compound, case, theory, remark, result
an O vacancy with added 2 H near the interface of SiO2 on the polar faces of GaN, "1.4 Å into the amorphous SiO2 from interface 2, the N face, (000-1), of GaN against SiO2", HISS, one site in one model; a metastable level in HSE06; the passivant doesn't stay bonded at the defect; the defect moves or rebonds away from this site; includes a wider rearrangement of the stack; the same calculation in HSE06 missed its lab check, (+3/+2) charge transition level above the VBM of GaN 1.34 eV
an N vacancy with added 2 H near the interface of Al2O3 on GaN(0001), "6.2 Å into the GaN from interface 2, the N face, (000-1), of GaN against Al2O3", TASK, one site in one model; one charge is only metastable; the same calculation in HSE06 missed its lab check, (+2/+1) charge transition level above the VBM of GaN -0.73 eV
vacant Ga site near the interface of pseudomorphic Al0.5Ga0.5N on GaN(0001), "6.2 Å into the GaN from interface 1 (Ga-face (0001) GaN against Al0.5Ga0.5N), site bonded to 4 N", HISS, one site in one model; the defect moves or rebonds away from this site; the same calculation in HSE06 missed its lab check, (+4/+3) charge transition level above the VBM of GaN 0.54 eV; (+3/0) charge transition level above the VBM of GaN 1.01 eV
Ga vacancy near the Al2SiO5/GaN(0001) interface, "6.1 Å into the GaN from interface 1 (Ga-face (0001) GaN against Al2SiO5), site bonded to 4 N", r²SCAN, one site in one model; the defect moves or rebonds away from this site; not converged with the cell's size; the same calculation in HSE06 missed its lab check, (+3/+2) charge transition level above the VBM of GaN 0.43 eV
Ga_Si defect near the interface of Si3N4 with the polar faces of GaN, "interface 1, GaN (0001) (Ga face)/amorphous Si3N4, d = 1.7 Å into the Si3N4, site bonded to 4 N atoms", HISS, one site in one model; the glass itself may hold the carrier; involves a charge at which the stack's own anions bond to each other; the same calculation in HSE06 missed its lab check, (+1/0) charge transition level above the VBM of GaN 0.63 eV